Within r2SCAN meta-GGA, the (110) face of VAgAl2 intermetallic (P4/mmm) (7.8 Å film) is found to have a density of states within about 0.2 eV of the Fermi energy of 0.479 states/eV per atom. Within DFT (PBEsol), the (11-20) face of CoPtNi5 intermetallic (R3m) (3.8 Å film) is found to have a density of states within about 0.2 eV of the Fermi energy of 1.635 states/eV per atom, a spin polarisation near the Fermi level of -71.73 % and a maximum local spin moment of 1.974 μB. Within PBEsol+U+SOC, Li3SmBi2 intermetallic (P-3m1) is found to have a density of states within about 0.2 eV of the Fermi energy of 0.615 states/eV per atom, a maximum local spin moment of 5.480 μB and a largest absolute orbital contribution to an atom's magnetic moment of 1.800 μB. Within DFT (PBEsol), the (100) surface of PdNiP (P4/nmm) (10.7 Å film) is found to have a density of states within about 0.2 eV of the Fermi energy of 0.436 states/eV per atom. Within HSE12s+SOC, the (100) face of Ca3Ag2 intermetallic (P4/mbm) (12.0 Å film) is found to have a density of states within about 0.2 eV of the Fermi energy of 0.585 states/eV per atom. Within MGGAC, gold silver antimonide (AuAgSb) (F-43m) is found to have a density of states within about 0.2 eV of the Fermi energy of 0.347 states/eV per atom and a ⟨vF⟩ of 9.647 10⁵ m/s. The (11-20) surface of TiTaW (P3m1) (6.8 Å film) was studied in HSE12s, where its density of states within about 0.2 eV of the Fermi energy equals 0.986 states/eV per atom. Within HSE06 hybrid DFT, the (010) face of cobalt nickel telluride (CoNi2Te2) (Ibam) (20.7 Å film) is found to have a density of states within about 0.2 eV of the Fermi energy of 0.347 states/eV per atom. The (100) face of titanium carbide (Ti3C) (Immm) (9.1 Å film) was studied in HSE06 hybrid DFT, where its density of states within about 0.2 eV of the Fermi energy equals 0.357 states/eV per atom. Within r2SCAN meta-GGA, the (010) surface of Ti2Se3 (P21/m) (3.5 Å film) is found to have a density of states within about 0.2 eV of the Fermi energy of 0.759 states/eV per atom. Within HSE06 hybrid DFT, the (110) face of Ag2In3Bi intermetallic (Fmm2) (7.4 Å film) is found to have a density of states within about 0.2 eV of the Fermi energy of 0.319 states/eV per atom. Within r2SCAN+SOC, ScAuZnIn intermetallic (F-43m) (remark: doubtful) is found to have a density of states within about 0.2 eV of the Fermi energy of 0.329 states/eV per atom and a ⟨vF⟩ of 7.631 10⁵ m/s. Within r2SCAN meta-GGA, vanadium oxide (VO) (P4/nmm) is found to have a density of states within about 0.2 eV of the Fermi energy of 0.668 states/eV per atom and a ⟨vF⟩ of 3.798 10⁵ m/s. A nanosheet of Mo1 S2 Se2 Ta1 (P2/m) (1 layer) was studied in rev-vdW-DF2, where its density of states within about 0.2 eV of the Fermi energy equals 0.581 states/eV per atom. Within BLYP, the (11-20) face of niobium gold carbide (Nb2AuC) (R3m) (9.4 Å film) is found to have a density of states within about 0.2 eV of the Fermi energy of 0.630 states/eV per atom. A (001)-oriented film of PtCu2 intermetallic (about 11 Å thick, with Ag for the outermost Cu) was studied in HSEsol (remark: doubtful), where its density of states within about 0.2 eV of the Fermi energy equals 0.314 states/eV per atom.